Crystal, Symmetry, System, Theory, Remark, Result, experiment
Au2ZnSiS4, No. 121, at 4 GPa, r²SCAN, -, directionally averaged hole effective mass (harmonic mean) 0.362 m₀, -
8H-SiC, -, -0.75% biaxial strain parallel to (0001), GGA-PBE, -, directionally averaged hole effective mass (harmonic mean) 0.718 m₀; E_strain 2.575 meV per atom; mean in-plane stress σ∥ (positive = tensile) -4.471 GPa, "unstrained SiC (6H, P63mc): hole mass 1 m_e (single overall value)"
GeS, -, "sheet, +2.4% biaxial strain in its plane", GGA-PBE, doubtful: it relaxed to a cell whose proportions differ from the given one's by over 8%, "directionally averaged hole effective mass (harmonic mean) 0.860 m₀; E_strain 5.317 meV per atom; average in-plane stress σ2D (+ tensile, − compressive) 0.987 N/m", -
In3GaTeSe3, Pm, -2.25% biaxial strain in the (001) plane, DFT-LDA, -, directionally averaged hole effective mass (harmonic mean) 0.174 m₀, -
Ga2AlPAs2, No. 119, -, r²SCAN, -, directionally averaged hole effective mass (harmonic mean) 0.205 m₀, -
HfSn2S3Se3, -, nanosheet, GGA-PBEsol, -, directionally averaged hole effective mass (harmonic mean) 0.209 m₀, -
GaAlO3, No. 8, -, GLLB-SC, -, directionally averaged hole effective mass (harmonic mean) 5.121 m₀, -
paraelectric SrBi2Ta2O9, No. 139, at 6 GPa, r²SCAN, -, directionally averaged hole effective mass (harmonic mean) 1.499 m₀, -
InAlB2N4, No. 6, -, r²SCAN, -, directionally averaged hole effective mass (harmonic mean) 0.636 m₀, -
KBiHf2O6, No. 25, +3% [100] uniaxial strain, GGA-PBE, doubtful, directionally averaged hole effective mass (harmonic mean) 1.711 m₀, -
AuCl, -, "nanosheet, in-plane εxx = εyy = +1%", SCAN, -, directionally averaged hole effective mass (harmonic mean) 0.493 m₀, -
KAg2PS4, I-42m, +3% biaxial strain in the (100) plane, GLLB-SC, -, directionally averaged hole effective mass (harmonic mean) 0.714 m₀, -
PtNi2TeO6, R3, -, GGA-PBE, doubtful, directionally averaged hole effective mass (harmonic mean) 2.303 m₀, -
InGaZnO4, No. 160, -1% biaxial strain parallel to (0001), GGA-PBE, -, directionally averaged hole effective mass (harmonic mean) 1.105 m₀, -
YSc2AlN4, Cccm, -, r²SCAN, -, directionally averaged hole effective mass (harmonic mean) 0.368 m₀, -
cubic perovskite KMgF3, -, -, PBEsol+D3(BJ), doubtful, directionally averaged hole effective mass (harmonic mean) 2.402 m₀, -
NiZnTi2O6, R3, -, WC, doubtful, directionally averaged hole effective mass (harmonic mean) 4.342 m₀, -
GeBi3SbS7, No. 156, -2% biaxial strain parallel to (0001), rev-vdW-DF2, -, directionally averaged hole effective mass (harmonic mean) 0.428 m₀; E_strain 6.720 meV per atom; mean in-plane stress σ∥ (positive = tensile) -2.152 GPa, -
ordered GeS0.25Se0.75, No. 6, -, r2SCAN+rVV10, -, directionally averaged hole effective mass (harmonic mean) 1.176 m₀, -
Sc2PbS4, No. 62, +2.4% biaxial strain parallel to (001), GGA-PBEsol, -, directionally averaged hole effective mass (harmonic mean) 0.616 m₀; E_strain 8.101 meV per atom; mean in-plane stress σ∥ (positive = tensile) 2.553 GPa, -
In4GeO8, No. 12, -, GGA-PBEsol, doubtful, directionally averaged hole effective mass (harmonic mean) 4.726 m₀, -
CdSn3O4, No. 99, -, r2SCAN+rVV10, -, directionally averaged hole effective mass (harmonic mean) 0.847 m₀, -
PbSrTi2O6, No. 123, lattice fixed to that of BaSrTi2O6, GGA-PBE, doubtful, directionally averaged hole effective mass (harmonic mean) 1.512 m₀, -
MnO, R-3m, -, r²SCAN, -, directionally averaged hole effective mass (harmonic mean) 0.827 m₀; largest local magnetic moment (spin contribution) 4.424 μ_B, "ordered moment 4.7 μB (NaCl type, rhombohedrally distorted, for Mn)"
ScNbO4, No. 115, -, r2SCAN+D3(BJ)-ATM, -, directionally averaged hole effective mass (harmonic mean) 1.296 m₀, -
ordered W0.5Mo0.5Se2, No. 164, -, rev-vdW-DF2, -, directionally averaged hole effective mass (harmonic mean) 1.016 m₀, -
HfSnS3O, No. 8, +3.6% [010] uniaxial strain, GGA-PBEsol, doubtful: the gap is so narrow that the bands may be inverted, directionally averaged hole effective mass (harmonic mean) 1.004 m₀, -
MgGe3O4, P4mm, -, rev-vdW-DF2, -, directionally averaged hole effective mass (harmonic mean) 1.281 m₀, -
La2Lu2N3F3, No. 6, +2% biaxial strain parallel to (001), mBJ, doubtful, directionally averaged hole effective mass (harmonic mean) 1.365 m₀, -
YScIn2N4, No. 8, strained +4.5% in shear between [001] and [010], GGA-PBEsol, doubtful, directionally averaged hole effective mass (harmonic mean) 0.552 m₀, -
MgS, No. 186, -, GGA-PBE, -, directionally averaged hole effective mass (harmonic mean) 0.769 m₀, -
ordered Ge0.1Si0.9, No. 160, -, GGA-PBEsol, -, directionally averaged hole effective mass (harmonic mean) 0.206 m₀, -